First-principles data

palladium silicide Pd5Si (space group C2/m) by Meep, on r2SCAN => wire-grid polarisation extinction ratio for 365 nm light 22.2 dB, pass-axis transmittance of the wire grid at 365 nm 65 %
Mn3CoSi (space group P213) by Meep, on r2SCAN => wire-grid polarisation extinction ratio for 365 nm light 31.4 dB, pass-axis transmittance of the wire grid at 365 nm 66 %
Zr6ON (space group R32) by Meep, on r2SCAN => wire-grid polarisation extinction ratio for 365 nm light 25.2 dB, pass-axis transmittance of the wire grid at 365 nm 65 %
calcium vanadium oxide CaV2O5 (space group Pmmn) by Meep, on r2SCAN with the gap of HSE06 => wire-grid polarisation extinction ratio for 365 nm light 0.8 dB, pass-axis transmittance of the wire grid at 365 nm 94 %
Co-Cr-Al compound Co2CrAl (space group Fm-3m) by Meep, on r2SCAN => wire-grid polarisation extinction ratio for 365 nm light 34.8 dB, pass-axis transmittance of the wire grid at 365 nm 75 %
YMgCo2Ni2 (space group Imm2) by Meep, on r2SCAN => wire-grid polarisation extinction ratio for 365 nm light 23.6 dB, pass-axis transmittance of the wire grid at 365 nm 65 %
Zr-Re-Ga compound Zr3Re2Ga (space group P-3m1) by Meep, on r2SCAN => wire-grid polarisation extinction ratio for 365 nm light 43.2 dB, pass-axis transmittance of the wire grid at 365 nm 63 %
Mn-Co-Ga compound Mn3Co3Ga2 (space group Pmmm) by Meep, on r2SCAN => wire-grid polarisation extinction ratio for 365 nm light 26.9 dB, pass-axis transmittance of the wire grid at 365 nm 66 %